DFT results

wurtzite GaN (P63mc), Li on Ga's site next to a vacancy of N, charge 0, spin 1/2, about Cs symmetry, nucleus: Ga with 4 N at 1.93 to 1.98 Å, 6.21 Å from the atom with the most spin by HSE06 (remark: this charge is never the stable one; rough, as it's sensitive to the k-mesh; the isotropic part lacks core polarization) => smallest-magnitude principal value of the ⁶⁹Ga hyperfine tensor 16.2 MHz, ⁶⁹Ga principal hyperfine coupling constant (second largest in magnitude) 16.4 MHz, largest-magnitude principal value of the ⁶⁹Ga hyperfine tensor 19.9 MHz
amorphous Ga-Zn oxide (Ga:Zn = 1:2), O atom (bonded to 1 Ga and 3 Zn at 1.92 to 2.06 Å), defect-free, quenched sample 3 by LAK on r2SCAN geometries (remark: such values missed their lab check; a learned potential made the glass) => NQCC C_Q for ¹⁷O -1.98 MHz
hydroxylated α-Al₂O₃(0001) surface with 15.3 bridging OH groups per nm², O atom (in Cl2OV; bonded to V; accepting an H bond from O) of the adsorbed product of the step O-H* + VOCl3 → O-VOCl2* + HCl, surface concentration Γ = 0.73 nm⁻² by r2SCAN on r2SCAN+rVV10 geometries (remark: the product may have lower forms) => Bader charge on O in the ground state -0.73 e
m-O₂Zr, F at the O position neighboring a F interstitial defect (F_O–Fᵢ), charge -1, spin 1/2, on the O site with 3 Zr at a mean 2.09 Å, about C1 symmetry, nucleus: F with 3 Zr at 2.24 to 2.52 Å, 1 F at 2.27 Å and 4 O at 2.36 to 2.54 Å, part of the defect, 2.52 Å from the atom with the most spin by HSE06 (remark: in a test radical the isotropic part was over 25% off the all-electron value) => a_iso(¹⁹F) 49.6 MHz, axial component b of the fluorine-19 hyperfine interaction (A∥ = a_iso + 2b) 7.72 MHz
non-crystalline In-Zn oxide of metal composition In:Zn = 5:1, In atom (bonded to 5 O; 3.49 Å from the defect) at an O vacancy with one H 2.8 Å away (charge -1; as H on metal; the missing O was bonded to 2 In and 1 Zn; the metals nearest to the vacant site are In at 1.8 Å, Zn at 1.9 Å, In at 2.5 Å, Zn at 2.7 Å and In at 3.6 Å) by r2SCAN (remark: such values missed their lab check, which had only other elements; a learned potential made the glass; it may ionize in a larger cell; metals trap two of the electrons, and in HSE06 such forms are almost never as stable as charge +1) => ¹¹⁵In quadrupole coupling C_Q (eQV_zz/h) -128 MHz, asymmetry ηQ of the quadrupole coupling tensor 0.71
wurtzite-type GaN with lithium substituted on 2.08% and hafnium on 4.17% of the cation sites, zero pressure, single Ga₄₅Hf₂LiN₄₈ SQS realization, uniform (no nucleation or domain walls) switching through the layered hexagonal structure by r2SCAN (remark: not checked against measurements) => ferroelectric switching barrier 420.3 meV per formula unit, ΔE(reversed − initial), same dopant site occupancy -1.1 meV per formula unit, half of the polarisation reversal 2P_s along the c-axis 131.1 μC/cm²
the second intermediate in the aqueous cleavage of the Ge-O bond of Ge(OGeH3)2(OH)-OGeH3 (a cluster model of GeO2) by HCl, 3 further explicit waters, etchant at 1 mol/L, its parts already together, associative path; at this point: adduct by ωB97M-V/SMD//B3LYP-D4 => Ge–O(leaving group) Wiberg bond index 0.41, central Ge atomic charge (IAO) 1.59 e, net atomic charge of the leaving O from IAO population analysis -0.78 e, Wiberg bond order (WBO) of the new germanium–chlorine bond 0.59
NTa (P6̄m2), P trapped at a vacancy of Ta, P coordinated by 2 N by r2SCAN => shortest phosphorus-nitrogen distance 1.94 Å, distance from P to the nearest ideal Ta lattice site (vacant) 0.47 Å
MgZn7Se8 (F-43m), Re on Mg's site, an ordered alloy, with the pure elements as reservoirs by HSE06 (remark: a hybrid suits this metal reservoir poorly; not checked against measurements) => defect formation energy at mid-gap 5.12 eV, favored charge state for the Fermi level at the gap center 1 e, formation energy in the +3 charge state with the Fermi level at the valence band maximum 3.25 eV, formation energy in the +2 charge state with the Fermi level at the valence band maximum 3.29 eV, formation energy in the +1 charge state with the Fermi level at the valence band maximum 3.87 eV, formation energy in the 0 charge state with the Fermi level at the valence band maximum 5.51 eV
interstitially incorporated Li in amorphous Ru₇₀Ta₃₀, initial guess: largest voids, structure relaxed, mean across sites by r2SCAN (remark: a learned potential made the glass) => QB(Li) at the TS of the lowest-Ea hop 0.80 e, atomic volume of Li from Bader analysis, saddle point of the easiest hop 2.6 Å3, μ(Li) at the saddle point, lowest-barrier hop 0 μB, distance from Li to its nearest atom at the easiest hop's saddle 2.26 Å
RuTi (Pm3̄m), C hopping between interstitial positions, exposed to CH₄ and H₂ at 1 bar each, extrapolated from infinite dilution, ignoring compound formation by RPBE + harmonic transition-state theory on rescaled r2SCAN geometries and vibrations (remark: not checked against measurements) => base-10 logarithm of the permeability in atoms per meter per second at 100 °C -26.9, base-10 logarithm of the permeability in atoms per meter per second at 400 °C -2.5, base-10 logarithm of the permeability in atoms per meter per second at 800 °C 9.0
SiO₂(101) (α-cristobalite, 4.9 single silanols/nm²), band of the symmetric C-H stretch of CH3 bonded to Si (3 modes per cell) at the reacting site before the step O-SiMe3* + Si2Cl6 → O-Si(SiCl3)Cl2* + SiMe3Cl (earlier: SiMe3(NMe2) binds at O-H and loses NMe2 as HNMe2; SiCl3 = trichlorosilyl), 1.6 nm² supercell by PBEsol (remark: not checked against measurements; rough, from few k-points) => in-plane infrared intensity Ix + Iy per cell 6.9 km/mol
interstitial H near the Ge(111)/GeO₂ interface, 2.9 Å on the Ge side of interface 1, coordinated by 1 Ge at charge +1 and by 1 Ge at charge -1 by HSE06 (remark: one site in one model; its depth differs with its charge; this method missed its lab check) => Et − Ev (+1/0), Ge 0.33 eV, thermodynamic transition level (+1/0), energy below the conduction band minimum of Ge 0.34 eV, Fermi level above the amorphous GeO₂ VBM at which charge states +1 and 0 have equal formation energy 3.60 eV, E_CBM(a-GeO₂) − ε(+1/0) 1.58 eV
Si–Si bond scission by HF₂⁻ in water for the silicon model cluster SiH(SiH₃)₂–SiH₃, extra explicit waters: 6, etchant: 1 M, mechanism: associative by r2SCAN-D4/SMD//B3LYP-D4 (remark: this method missed its lab check) => Gibbs free energy of association of the separated reactants into the reactant complex at 25 °C 32.4 kJ mol⁻¹, Gibbs free energy of the first transition state (Si-F bond formation) relative to the separated reactants at 25 °C 86.2 kJ mol⁻¹, Gibbs energy change from the separated reactants to the first intermediate (adduct) at 25 °C 75.0 kJ mol⁻¹, ΔG of the second intermediate vs. separated reactants (bond broken, new group bound to the center, 25 °C) 124.5 kJ mol⁻¹, ΔG(TS3, 2 H transfers) vs. separated reactants at 25 °C 125.8 kJ mol⁻¹, Gibbs energy ΔG of the post-reactive complex relative to the reactants at infinite separation (25 °C) -23.0 kJ mol⁻¹
a single Na adatom on Ge(100)-(2×1), with one H on each dimer atom by transition-state theory on r2SCAN+rVV10 (remark: this method missed its lab check on barriers; it lies within the top layers, so is no ordinary adatom; may depend on the cell and k-mesh; only a scale, as the barrier is under 3 kT) => Γ_hop per path in the easiest direction at 25 °C 6.8e+11 s⁻¹, Γ_hop per path in the easiest direction at 100 °C 8.7e+11 s⁻¹, Γ_hop per path in the easiest direction at 250 °C 1.2e+12 s⁻¹, Γ_hop per path in the easiest direction at 400 °C 1.4e+12 s⁻¹
Si nitride Si-N bond cleavage by OH⁻ (Si(NH₂)₃-NH₂ cluster, aqueous phase), no further explicit waters, etchant at 1 mol/L, associative path by LC-ωPBE-D3(BJ)/SMD//B3LYP-D4 (remark: this method missed its lab check; with so few waters the barrier may be far off; ωB97M-V's Si-N barriers are far below those from measured etch rates) => Gibbs free energy barrier at 25 °C (largest rise from the reactants or any preceding minimum) 90.3 kJ mol⁻¹, decadic logarithm of the Eyring–Polanyi rate per bond in s⁻¹ at 25 °C with etchant at 1 mol dm⁻³ -3.0